Computed values

Ru(0001) with adsorbed CH₂C(C)CC
functional: r2SCAN+rVV10//rev-vdW-DF2
remark: the same calculation in rev-vdW-DF2 missed its lab check
reaction energy of formation from gaseous CH₄ and gaseous H₂: 6.28 eV

HF on bare silicon(111), (2×2) with adatoms and rest atoms, coverage 0.65 per nm², reacted: split into F (on Si) and H (on Si), 1 F-H bond opened
functional: RPBE-D3//r2SCAN+rVV10
remark: the same calculation in r2SCAN+rVV10 missed its lab check; other products may be lower
energy of reactive adsorption from the gas phase, negative for exothermic adsorption: -2.26 eV

amorphous indium-gallium oxide (2:1 In:Ga), O atom (bonded to 4 In; 3.23 Å from the defect) at an O vacancy holding one H (charge -1; as H on metal; the missing O was bonded to 2 In and 1 Ga; nearest metals In at 1.8 Å, In at 2.2 Å, Ga at 2.9 Å, Ga at 3.2 Å and Ga at 3.2 Å)
functional: DFT-r2SCAN
remark: such values missed their lab check; a learned potential made the glass; it may ionize in a larger cell; metals trap two of the electrons, and in HSE06 such forms are almost never as stable as charge +1
¹⁷O C_Q: 2.03 MHz
asymmetry η_Q of the quadrupole coupling tensor: 0.70

vapor-phase ligand metathesis of TiCl₄ with SiH(CH₃)₃ giving TiHCl₃ and SiCl(CH₃)₃
functional: ωB97X-D3(BJ)
length of the new titanium–hydrogen bond in the first reaction product: 1.65 Å
Mayer bond order (MBO) of the newly formed Ti–H bond in the first product: 0.97
q_Hirshfeld(Ti) in product 1: 0.44 e
length of the newly formed Si–Cl bond in the second product: 2.08 Å
Si-Cl Mayer BO (bond formed, product 2): 1.09
Hirshfeld charge at the Si center of the second product: 0.39 e

gaseous Cr(CO)6, name: hexacarbonylchromium
functional: B2GP-PLYP-D3(BJ)//ωB97X-D3(BJ)
remark: this method's mean absolute error is over its lab check's limit; the double hybrid and the other functionals disagree
adiabatic IE: 9.23 eV

EtCpH adsorbed on Al/Ir-terminated IrAl(110), EtCpH: 1-ethylcyclopentadiene
functional: detailed balance with unit sticking on rev-vdW-DF2
remark: this method missed its lab check on binding energies
log10 k_des (s⁻¹) at 200 °C: -2.5
log10 k_des (s⁻¹) at 300 °C: 1.2
log10 k_des (s⁻¹) at 400 °C: 3.8

isolated slab with 8 metal-atom layers built from bulk ferroelectric Pca21 HfO₂ in the (110) orientation, polar axis c, at -1.5% biaxial strain, bare
functional: HSE06 on r2SCAN+rVV10 geometries
remark: not checked against measurements; the k-mesh can miss a band edge
ionisation potential averaged over the two faces: 6.37 eV
χ (mean of both faces): 1.40 eV
computed band gap (counting any surface states): 5.0 eV

gaseous Cu(acac)(NH3), acac: acetylacetonato
functional: PBE0-D3(BJ)
molecular dipole: 3.82 D
energy of the highest occupied molecular orbital: -5.03 eV
computed HOMO–LUMO gap: 4.25 eV
zero-point correction: 396.7 kJ/mol
standard entropy S° at 298 K: 454 J/(mol K)
harmonic frequency of the strongest IR band: 1662 cm-1

amorphous SiO₂ with 4.1 OH per 100 Å² of surface, inhibitor layer of HCOOH (bound by HCOOH + OH* → CHO2* + H2O), 1.45 nm² cell
functional: optB88-vdW//r2SCAN+rVV10
remark: r2SCAN+rVV10 missed its lab check on layers' densities and losses; one patch of a glass that a learned potential made; the full layer is unfavourable at 200 °C and 100 Pa; the slab has a lower form
differential reaction energy per molecule between coverages of 3.4 and 4.1 nm⁻²: 0.41 eV

Mn_Zr in free-standing monolayer 1T-ZrS₂
functional: dielectric-dependent range-separated hybrid r2SCAN
remark: such values missed their lab check
transition level ε(0/1−) measured from the VBM: 1.50 eV
transition level ε(0/1−) measured down from the CBM: 1.36 eV
CTL (0/-1) w.r.t. vacuum: -6.01 eV
transition level ε(1−/2−) measured from the VBM: 2.09 eV
transition level ε(1−/2−) measured down from the CBM: 0.77 eV
CTL (-1/-2) w.r.t. vacuum: -5.42 eV

polar o-ZrO₂ with 6.25% of the cations replaced by Ni and 3.12% of the O sites left vacant as compensation, stress-free, one quasi-random Zr30Ni2O62 cell, uniform polarization reversal with oxygen crossing the cation planes, through Pbcm
functional: HSE06 on r2SCAN+rVV10 geometries
computed band gap (at the transition state): 4.5 eV

low-density a-InGaZnO₄ (ρ = 5.24 g/cm³), Zn atom (bonded to 4 O; 3.96 Å from the defect) at an O vacancy holding two H (charge 0; as two H on metals; the missing O was bonded to 2 Ga and 1 Zn; nearest metals Ga at 1.7 Å, Ga at 1.9 Å, Zn at 3.4 Å, In at 3.9 Å and Ga at 4.1 Å)
functional: LAK on r2SCAN geometries
remark: such values missed their lab check; a learned potential made the glass
⁶⁷Zn NMR quadrupolar coupling parameter C_Q: 26.8 MHz

one added water molecule (whole or as two hydroxyls) in amorphous In-Ga-Zn oxide (In:Ga:Zn = 1:1:2), at a site beside a void where it rests at charge 0 as two hydroxyls, with O bonded to Zn at 1.92 Å, Zn at 2.08 Å, In at 2.35 Å, and O bonded to Ga at 1.83 Å, Zn at 1.97 Å
functional: DD-PBE0
remark: a learned potential made the glass; not checked against measurements, and a related check on crystals missed; one site in one model
E(2 OH) − E(intact molecule): -0.94 eV

GeF⁻ + I dissociation channel of electron attachment to an isolated GeFI molecule
functional: ωB97M-V//ωB97X-D3(BJ)
remark: not checked against measurements
thermochemical onset at 0 K: 1.86 eV

carbon substituting for oxygen near the interface of amorphous SiO₂ on amorphous InGaZnO₄, model 2, 2.0 Å into the amorphous InGaZnO4 from interface 1
functional: HISS
remark: one site in one model; one charge is only metastable; the glass itself may hold the carrier; includes a wider rearrangement of the stack; an unsure charge correction; the same calculation in HSE06 missed its lab check
thermodynamic transition level ε(+4/+3) relative to the valence band maximum of amorphous InGaZnO₄: 3.72 eV

gaseous SnH3(NHtBu), name: (tert-butylamido)trihydridotin
functional: binary-encounter-Bethe (BEB) theory on Hartree-Fock orbitals with an ωB97M-V threshold
remark: not checked against measurements
total electron ionization cross section at 70 eV: 17.8 Å²
total electron ionization cross section at 100 eV: 17.1 Å²
total electron ionization cross section at 200 eV: 13.4 Å²
total electron ionization cross section at 500 eV: 7.72 Å²
total electron ionization cross section at 1000 eV: 4.65 Å²

vapor-phase ligand metathesis of SiCl₄ with AlH₃ giving SiHCl₃ and AlH₂Cl
functional: PBE0-D3(BJ)//ωB97X-D3(BJ)
remark: not checked against measurements
enthalpy of the singlet transition state for step 2 of 2 relative to the separated reactants at 298 K: -4.6 kJ/mol

amorphous gallium-zinc oxide (1:5 Ga:Zn), O atom (neighbours Zn at 1.92 Å (which has 3 O), Zn at 1.93 Å (3 O), Zn at 1.93 Å (4 O), Zn at 2.28 Å (4 O); 3.29 Å from the defect) at an O vacancy (charge +1; the missing O was bonded to 4 Zn; nearest metals Zn at 1.8 Å, Zn at 2.3 Å, Zn at 2.5 Å, Zn at 2.7 Å and Zn at 3.1 Å)
functional: HSE06 on r2SCAN geometries
remark: not checked against measurements; a learned potential made the glass; it may ionize in a larger cell; this form is never the stable one in HSE06
A_iso(¹⁷O): -39.3 MHz
¹⁷O HFC tensor principal value of least magnitude: -32.9 MHz
principal ¹⁷O hyperfine coupling constant of intermediate magnitude: -33.2 MHz
largest-magnitude principal value of the ¹⁷O hyperfine tensor: -51.8 MHz

gas-phase dissociation TiCl3(NHMe)⁻ → TiCl3 + NHMe⁻
functional: ωB97M-V//ωB97X-D3(BJ)
remark: not checked against measurements; unsure, as CCSD(T) disagrees
dissociation energy D_0: 5.02 eV

gas-phase electron-impact dissociative ionization CoF(OH) + e⁻ → F⁺ + Co(OH) + 2e⁻
functional: B2GP-PLYP-D3(BJ)//ωB97X-D3(BJ)
remark: not checked against measurements; an electronic state is unsure
thermochemical onset at 0 K: 22.90 eV

gaseous ZnEt(OSiH3), name: ethyl(siloxo)zinc
functional: binary-encounter-Bethe (BEB) theory on Hartree-Fock orbitals with an ωB97M-V threshold
remark: not checked against measurements
total electron ionization cross section at 12 eV: 0.296 Å²
total electron ionization cross section at 15 eV: 1.48 Å²
total electron ionization cross section at 20 eV: 4.37 Å²
total electron ionization cross section at 30 eV: 8.63 Å²
total electron ionization cross section at 50 eV: 12.2 Å²
total electron ionization cross section at 70 eV: 13.2 Å²

gas-phase reaction ZnMe(NMe2) → ZnHMe + MeN=CH2
functional: PBE0-D3(BJ)
imaginary frequency of the transition state (absolute value): 637 cm-1
C-H distance of the breaking bond at the TS: 1.629 Å
Zn-N distance of the breaking bond at the TS: 2.086 Å
interatomic distance between zinc and hydrogen in the transition state, for the bond that forms: 1.680 Å

gas-phase dissociation Si(allyl)F3 → Si(allyl)F2 + F
functional: r2SCAN-D4//ωB97X-D3(BJ)
remark: not checked against measurements
BDE(0 K): 6.55 eV

ZnTe (F-43m), Zr on Zn's site
functional: DFT-HSE06
most positive stable charge state: 2 e
minimum stable charge q_min: -1 e

gas-phase ligand exchange Rh(acac)(cod) + Zn(C2H5)2 → Rh(C2H5)(cod) + Zn(C2H5)(acac), acac: acetylacetonate, cod: 1,5-cyclooctadiene
functional: ωB97X-D3(BJ)
transition-state entropy at 298 K and 1 bar (relative to the separated reactants, singlet path): -201.2 J/(mol K)
zero-point contribution to the transition-state enthalpy (relative to the separated reactants, singlet path): 1.3 kJ/mol

single silicon atom substituted into the titanium lattice 2.2 Å beneath the (0001) face
functional: rev-vdW-DF2
remark: this method missed its lab check on pure metals; magnetic, but relaxed without spin
energy to replace one titanium atom with silicon using the elemental solids as reservoirs: -1.55 eV
segregation energy relative to the equivalent site 4.5 Å below the surface (negative if this site is favored): 0.19 eV

NO* on Al/Ni-terminated NiAl(110), 0.94 nm² cell
functional: rev-vdW-DF2
electron work function at a surface coverage of 17.0 nm⁻²: 6.49 eV
Δq_Bader per adsorbate (mean, negative for electron gain) at 17.0 nm⁻²: -0.65 e

amorphous In2O3, In atom (bonded to 5 O; 2.58 Å from the defect) at an O vacancy holding two H (charge +2; as one H on metal and a hydroxyl; the missing O was bonded to 4 In; nearest metals In at 2.1 Å, In at 2.5 Å, In at 2.8 Å, In at 2.9 Å and In at 3.5 Å)
functional: LAK on r2SCAN geometries
remark: such values missed their lab check, which had only other elements; a learned potential made the glass
indium-115 quadrupolar coupling C_Q: 348 MHz

gas-phase reaction PtCl₂(CO)₂ + HI → PtClI(CO)₂ + HCl
functional: ωB97M-V//ωB97X-D3(BJ)
remark: this method missed its lab check on activation energies
enthalpy of activation at 298 K (singlet pathway, from separated reactants): 57.2 kJ/mol

SrTiO3 (Pm-3m), cubic perovskite structure, in shear on (001) along [100], other stresses relaxed
functional: DFT-r2SCAN
remark: in r2SCAN the structure is unstable, or nearly so, even before it's strained
d_min(Sr–O) at peak stress (neighbor pairs of the unstrained lattice): 2.48 Å
largest separation of initially neighbouring strontium and oxygen atoms at the highest stress reached: 3.28 Å
d_min(Ti–O) at peak stress (neighbor pairs of the unstrained lattice): 1.88 Å
largest separation of initially neighbouring titanium and oxygen atoms at the highest stress reached: 2.22 Å

Ru_6 cluster on TiN(111) with O at 100% of the next-layer N sites, unreacted with the surface
functional: DFT-PBEsol
remark: the same calculation in r2SCAN+rVV10 missed its lab check; an idealized termination
energy of the heaped or upright form less the flat-lying form: -2.62 eV

hydroxylated m-ZrO₂(1̄11) with 4.5 × 10¹⁴ bridging OH/cm², reaction O-H* + HfCp2Cl2 → O-Hf(C5H5)Cl2* + CpH (HfCp2Cl2 = dichlorobis(cyclopentadienyl)hafnium), 1.33 nm² cell
functional: r2SCAN+rVV10
remark: not checked against measurements; other bonds change too
overall reaction energy, separated reactants to separated products: -1.73 eV